DFT results

According to r2SCAN ΔSCF on r2SCAN+rVV10 geometries, an F atom (bonded to 2 Zn of the surface; one of 3 alike) of reacted NF3 (split into NO (with O from the slab, with no bond to the surface) and 3 × F (on Zn)) on fluorinated wurtzite ZnO(10-10) with 11.9 F per nm² (coverage 0.75 × 10¹⁴ cm⁻²) (remark: not checked against measurements; the surface is metastable, as it has a lower form; other products may be lower) has a core-level F 1s binding-energy shift (relative to F bonded to N in gaseous NF3) of -3.39 eV, an initial-state part of the F 1s shift (relative to F bonded to N in gaseous NF3) of -1.42 eV and a final-state (screening) part of the F 1s shift (relative to F bonded to N in gaseous NF3) of -1.97 eV.